compound	symmetry	method	remark	E_f [eV per atom]
Y4ZrScZn6	C2/m	DFT-HSE06	-	-0.34
K2NaRhH6	P-3m1	DFT-r2SCAN	-	-0.41
Mn2PtGe	P4/mmm	r2SCAN+rVV10	-	-0.40
Ta2AgPdAl2	C2/m	DFT-HSE06	-	-0.26
CdMg2Zn2S2Te3	Cm	DFT-PBEsol	-	-0.69
Al2PSb	Cm	DFT-PBEsol	-	-0.30
NaAuC2	P4/mmm	DFT-r2SCAN	-	0.13
TaMoNiPt	Pmmm	DFT-HSE06	-	-0.32
TaNb2VN4	Pmm2	r2SCAN+SOC	-	-1.29
Sc2SnP	Cmcm	DFT-r2SCAN	-	-1.14
CsRbAlInO4	P2/m	r2SCAN+D3(BJ)	-	-2.00
Sc3Zn	I4/mmm	AM05	-	-0.05
Hf2TiNbN4	P2/m	optB86b-vdW	doubtful: it includes the strain energy of another functional's geometry	-1.76
Y3ScHf4Ag4	Cm	PET-MAD-S 1.6 (machine-learned potential)	-	-0.12
CsRbCdBe2O4	Cm	MACE-MPA-0+D3(BJ) (machine-learned potential)	-	-1.90
Ag4SnBi	P4/mmm	DFT-PBEsol	-	0.05